HfO<sub>4</sub>Zr in Pc, vacancy-vacancy pair (Va<sub>O</sub>–Va<sub>Zr</sub>), on the O site with 1 Hf + 2 Zr neighbours at a mean 2.11 Å, net spin 1 μB at charge -1 and 0 μB at charge -2; HSE06 (remark: one charge is never the lowest (negative U); such values missed their lab check); emission width at 0 K (electron capture at charge -1): 0.59 eV
β-N<sub>4</sub>Si<sub>3</sub>, Al-vacancy pair (Al<sub>Si</sub>–Va<sub>N</sub>), on the N site with 3 Si neighbours at a mean 1.73 Å, net spin 1 μB at charge +1 and 0 μB at charge 0; HISS (remark: one charge is never the lowest (negative U); such values missed their lab check); emission width at 0 K (electron capture at charge +1): 0.68 eV
C in Fd-3m, Pd on C's site, net spin 0 μB at charge +2 and 1 μB at charge +1; HISS (remark: such values missed their lab check); emission width at 0 K (electron capture at charge +2): 0.25 eV; emission width at 0 K (hole capture at charge +1): 0.23 eV
monoclinic O<sub>2</sub>Zr in P2<sub>1</sub>/c, Cl atom occupying an O lattice site, on the O site with 3 Zr neighbours at a mean 2.09 Å, net spin 1 μB at charge 0 and 0 μB at charge -1; HSE06 (remark: the host also self-traps holes; such values missed their lab check); emission width at 0 K (hole capture at charge -1): 0.47 eV
wurtzite AlN in P63mc, Fe on Al's site, net spin 4 μB at charge +1 and 5 μB at charge 0; r²SCAN (remark: such values missed their lab check); emission width at 0 K (electron capture at charge +1): 0.55 eV
Si, Ga-Ga pair (Ga<sub>Si</sub>–Ga<sub>Si</sub>), net spin 1 μB at charge -1 and 0 μB at charge -2; DD-r2SCAN (remark: the pair isn't bound at some charges; such values missed their lab check); emission width at 0 K (hole capture at charge -2): 0.15 eV
monoclinic HfO2 in P21/c, C on O's site next to La on Hf's site, on the O site with 4 Hf neighbours at a mean 2.20 Å, net spin 1 μB at charge 0 and 0 μB at charge -1; HSE06 (remark: the host also self-traps holes; such values missed their lab check); emission width at 0 K (hole capture at charge -1): 0.52 eV
bixbyite In2O3 in Ia-3, Hf on In's site next to a vacancy of O, on the In site with 6 O neighbours at a mean 2.19 Å, net spin 0 μB at charge +3 and 1 μB at charge +2; r²SCAN (remark: the pair isn't bound at some charges; the host also self-traps holes; such values missed their lab check); emission width at 0 K (hole capture at charge +2): 0.39 eV
GaInO<sub>4</sub>Zn in P2/m, N-Zn pair (N<sub>O</sub>–Zn<sub>Ga</sub>), with its cations ordered, on the O site with 2 Ga + 2 Zn neighbours at a mean 1.99 Å, net spin 2 μB at charge 0 and 1 μB at charge -1, in a metastable form at charge -1; HISS (remark: one charge is never the lowest (negative U); the pair isn't bound at some charges; such values missed their lab check); emission width at 0 K (electron capture at charge 0): 0.51 eV; emission width at 0 K (hole capture at charge -1): 0.45 eV
3C-CSi, Au atom occupying a Si lattice site, net spin 3 μB at charge 0 and 2 μB at charge -1; HSE06 (remark: the spin is unsure; such values missed their lab check); emission width at 0 K (hole capture at charge -1): 0.30 eV
α-quartz O<sub>2</sub>Si in P3<sub>2</sub>21, F-Mg pair (F<sub>O</sub>–Mg<sub>Si</sub>), net spin 1 μB at charge 0 and 0 μB at charge -1; HSE06 (remark: such values missed their lab check); emission width at 0 K (electron capture at charge 0): 0.65 eV
α-Al<sub>2</sub>O<sub>3</sub> in R-3c, Zn atom occupying an Al lattice site, net spin 1 μB at charge 0 and 0 μB at charge -1; HISS (remark: such values missed their lab check); emission width at 0 K (electron capture at charge 0): 0.80 eV
zircon-type O<sub>4</sub>SiZr, vacant Si site, net spin 0 μB at charge -2 and 1 μB at charge -3, in a metastable form at charge -3; r²SCAN (remark: one charge is never the lowest (negative U); such values missed their lab check); emission width at 0 K (hole capture at charge -3): 0.53 eV
GaP, P-on-Ga antisite, net spin 0 μB at charge +2 and 1 μB at charge +1; r²SCAN (remark: such values missed their lab check); emission width at 0 K (electron capture at charge +2): 0.15 eV; emission width at 0 K (hole capture at charge +1): 0.23 eV
hexagonal La<sub>2</sub>O<sub>3</sub> in P-3m1, C atom occupying an O lattice site, net spin 2 μB at charge 0 and 1 μB at charge -1; HSE06 (remark: such values missed their lab check); emission width at 0 K (electron capture at charge 0): 0.41 eV